Hf₂TiV₂S₁₀ (hafnium titanium vanadium sulfide) in P3̄m1, No. 164, neutral Ti-on-vanadium antisite defect, 45-atom cell, μ_i = μ_i(pure element) by r2SCAN+rVV10 → formation energy E_f -1.6 eV
LaSc₃O₆ (lanthanum scandium oxide) in R3, No. 146, neutral Sc vacancy (site 1 of 3), 40-atom cell, μ_i = μ_i(pure element) by HSE → formation energy E_f 14.1 eV
HfNb2VN4 in P3m1, neutral Nb vacancy (site 1 of 2), 32-atom cell, from the pure elements by GGA-PBEsol → formation energy E_f 3.3 eV
C₄CuK₃N₄ in R3c, No. 161, neutral N-on-C antisite defect (3-fold site), 24-atom cell, μ_i = μ_i(pure element) by HSE → formation energy E_f 1.1 eV
IrRh2Al3 in P4/mmm, neutral Ir-on-Al antisite (next to 8 Rh), 24-atom cell, from the pure elements by MACE-MPA-0 (machine-learned potential) → formation energy E_f 3.5 eV
HfGe2Si3N8 in R-3m, neutral N interstitial, 28-atom cell, from the pure elements by revTPSS (remark: doubtful: it includes the strain energy of another functional's geometry) → formation energy E_f 3.6 eV
Cd₃PbSe₂Te₂ in Pm, No. 6, neutral Se self-interstitial, 32-atom cell, μ_i = μ_i(pure element) by r2SCAN+SOC (remark: doubtful: it includes the strain energy of another functional's geometry) → formation energy E_f 0.8 eV
intermetallic V₂Ru₃Ir₃ in Pm, No. 6, neutral vanadium-on-Ru antisite defect (site 1 of 3), 32-atom cell, μ_i = μ_i(pure element) by PET-OMat-S (machine-learned potential) → formation energy E_f -0.4 eV
Mg2Pt6B in Fm-3m, neutral B vacancy, 36-atom cell, from the pure elements by HSE (remark: doubtful: it includes the strain energy of another functional's geometry) → formation energy E_f 2.4 eV
Mg2CdZn5O8 in R3m, neutral Cu interstitial, 48-atom cell, from the pure elements by HSE (remark: doubtful: it includes the strain energy of another functional's geometry) → formation energy E_f 2.6 eV
Cu3Al in P63/mmc, neutral Cu vacancy, 24-atom cell, Al-rich by HSE (remark: doubtful: it includes the strain energy of another functional's geometry) → formation energy E_f 0.8 eV
Ca₂LaAlN (calcium lanthanum aluminum nitride) in P4/mmm, No. 123, neutral La-on-Al antisite defect, 30-atom cell, μ_i = μ_i(pure element) by DFT-LDA (remark: doubtful: it includes the strain energy of another functional's geometry) → formation energy E_f 1.8 eV
BaOsCoO₆ (barium osmium cobalt oxide) in P312, No. 149, neutral Co self-interstitial, 27-atom cell, μ_i = μ_i(pure element) by GGA-PBEsol → formation energy E_f -0.4 eV
Fe₂Ga₂HfIr₂Ti in P4̄m2, No. 115, neutral Hf-on-Ti antisite defect, 32-atom cell, μ_i = μ_i(pure element) by MACE-MPA-0 (machine-learned potential) → formation energy E_f 0.2 eV
Ca5Zn2Al in Fmmm, neutral Al vacancy, 32-atom cell, from the pure elements by r2SCAN+D3(BJ) → formation energy E_f 1.2 eV
intermetallic Ca₆RhPt in Amm2, No. 38, neutral Ca vacancy (site 2 of 4), 24-atom cell, μ_i = μ_i(pure element) by PET-OMAD-S (machine-learned potential) → formation energy E_f 1.7 eV
intermetallic ScHfZr₆ in Amm2, No. 38, neutral Hf-on-Sc antisite defect, 32-atom cell, μ_i = μ_i(pure element) by GGA-PBEsol → formation energy E_f 0.1 eV
CuGe₂P₃ in Cc, No. 9, neutral P vacancy (site 3 of 3), 36-atom cell, μ_i = μ_i(pure element) by DFT-LDA (remark: doubtful: it includes the strain energy of another functional's geometry) → formation energy E_f 2.2 eV
Ca₂FeIrO₆ (calcium iron iridium oxide) in C2/m, No. 12, neutral Fe vacancy, 40-atom cell, μ_i = μ_i(pure element) by DFT-LDA (remark: not the ground state; doubtful: it includes the strain energy of another functional's geometry) → formation energy E_f 4.2 eV
BaScB2O6 in R-3, neutral Sc interstitial, 30-atom cell, from the pure elements by GGA-PBEsol → formation energy E_f -8.5 eV
intermetallic WPt₄Cu₃ in C2/m, No. 12, neutral Cu-on-Pt antisite defect, 32-atom cell, μ_i = μ_i(pure element) by r²SCAN → formation energy E_f 0.8 eV
CsKCd₂Sb₂ (cesium potassium cadmium antimonide) in P3̄m1, No. 164, neutral Sb-on-Cd antisite defect, 24-atom cell, μ_i = μ_i(pure element) by GGA-PBEsol → formation energy E_f 0.8 eV
RbNaHgF6 in P312, neutral F vacancy, 27-atom cell, from the pure elements by HSE (remark: doubtful: it includes the strain energy of another functional's geometry) → formation energy E_f -1.4 eV
Rb₂AgCrCl₆ (rubidium silver chromium chloride) in Fm3̄m, No. 225, neutral Ag vacancy, 40-atom cell, μ_i = μ_i(pure element) by BEEF-vdW (remark: doubtful: it includes the strain energy of another functional's geometry) → formation energy E_f 0.7 eV
intermetallic PtPd in P6̄m2, No. 187, neutral Pd-on-Pt antisite defect, supercell size: 36 atoms, chemical potential limit: Pt-rich by PET-OMAD-S (machine-learned potential) → formation energy E_f 0.0 eV
CN₅Nb₄V₂ in P3m1, No. 156, neutral C vacancy, 48-atom cell, μ_i = μ_i(pure element) by HSE (remark: doubtful: it includes the strain energy of another functional's geometry) → formation energy E_f 1.6 eV
Y6Ge3Se2Te in C2/m, neutral Se vacancy, 36-atom cell, from the pure elements by r2SCAN+D3(BJ)-ATM → formation energy E_f 5.1 eV
AgGaTe₂ (silver gallium telluride) in R3m, No. 160, neutral Te-on-Ga antisite defect, 28-atom cell, μ_i = μ_i(pure element) by HSE (remark: doubtful: it includes the strain energy of another functional's geometry) → formation energy E_f 1.3 eV
AsGa₂In₄P₅ in Pm, No. 6, neutral P vacancy (site 5 of 5), 24-atom cell, μ_i = μ_i(pure element) by SevenNet-0 (machine-learned potential) → formation energy E_f 1.5 eV
intermetallic Ti₃Mo₂Ni in P4/mmm, No. 123, neutral Mo vacancy, 24-atom cell, μ_i = μ_i(pure element) by HSE (remark: doubtful: it includes the strain energy of another functional's geometry) → formation energy E_f 1.8 eV
intermetallic TaRh₂Ni in P4/mmm, No. 123, neutral Ni vacancy, 32-atom cell, μ_i = μ_i(pure element) by SevenNet-0 (machine-learned potential) → formation energy E_f 1.4 eV
Cr4NiGaS8 in F-43m, neutral S-on-Cr antisite, 28-atom cell, from the pure elements by GGA-PBEsol → formation energy E_f 3.0 eV